Crystal; Space group; System; Functional; Volume [Å³ per atom]
La2PdCuGe2; P-6m2; under 1.5 GPa; DFT-HSE06; 22.4